When orthorhombic In3Sr4Si (Pmm2) is calculated with DFT (r2SCAN), the B_0 is 33 GPa. When tetragonal C14H6CoKN2O8 (I4_1/a) is calculated with r²SCAN+rVV10, the B_0 is 23 GPa. We ran DFT (r2SCAN) on rhombohedral RhCu6F12 (R-3) and found that its B_0 is 80 GPa. When orthorhombic AlZn2CuLa (Imm2) is calculated with DFT (r2SCAN), the B_0 is 82 GPa. When CaFePN (P4/nmm) is calculated with DFT (r2SCAN), the B_0 is 136 GPa. We ran DFT (r2SCAN) on monoclinic PtGdF7 (P2_1/c) and found that its B_0 is 53 GPa. When orthorhombic PtCoZr2 (Amm2) is calculated with DFT (r2SCAN), the B_0 is 153 GPa. When Ag2In2SiS6 (Cc) is calculated with DFT (r2SCAN), the B_0 is 38 GPa. We ran DFT (r2SCAN) on tetragonal Al2Ir2CoMnHf2 (P-4m2) and found that its B_0 is 175 GPa. We ran DFT (r2SCAN) on tetragonal GaIrRuTa (I-4m2) and found that its B_0 is 267 GPa. When Ti4Fe3Ni (Pmmm) is calculated with DFT (r2SCAN), the B_0 is 129 GPa. We ran DFT (r2SCAN) on tetragonal RhMoTiHf (P4mm) and found that its B_0 is 186 GPa.